First-principles data

monoclinic Ba$_{2}$V$_{5}$O$_{24}$P$_{4}$ [#8] was studied in r²SCAN+U, where its effective density of valence states at 300 K equals 2.2e+20 per cm³, its distance to the next valence band of its spin equals 0.00 eV and its distance to the valence top of the other spin equals 1.68 eV.

Within r²SCAN+U, Ca2NiF6 [P42/mnm] is found to have an effective density of valence states at 300 K of 1.7e+21 per cm³, a distance to the next valence band of its spin of 0.00 eV and a distance to the valence top of the other spin of 0.25 eV.

Within r²SCAN+U, monoclinic U$_{3}$YBa$_{4}$O$_{12}$ [#12] is found to have an effective density of valence states at 300 K of 3.9e+20 per cm³, a distance to the next valence band of its spin of 0.01 eV and a distance to the valence top of the other spin of 2.80 eV.

Na3Sc2RuO6 [C2/m] was studied in r²SCAN, where its effective density of valence states at 300 K equals 1.8e+20 per cm³, its distance to the next valence band of its spin equals 0.06 eV and its distance to the valence top of the other spin equals 0.35 eV.

Within r²SCAN+U, Ba2NiUO6 [Fm-3m] is found to have an effective density of valence states at 300 K of 4.7e+20 per cm³, a distance to the next valence band of its spin of 0.00 eV and a distance to the valence top of the other spin of 0.64 eV.

Within r²SCAN+rVV10, monoclinic UBaK$_{2}$Se$_{4}$ [#10] is found to have an effective density of valence states at 300 K of 1e+20 per cm³, a distance to the next valence band of its spin of 0.30 eV and a distance to the valence top of the other spin of 0.96 eV.

Within r²SCAN, Na2HgF6 [Pnnm] is found to have an effective density of valence states at 300 K of 2.5e+21 per cm³, a distance to the next valence band of its spin of 0.00 eV and a distance to the valence top of the other spin of 0.75 eV.

trigonal PtEuSbO$_{6}$ [#163] was studied in r²SCAN, where its effective density of valence states at 300 K equals 2.5e+20 per cm³, its distance to the next valence band of its spin equals 0.01 eV and its distance to the valence top of the other spin equals 0.17 eV.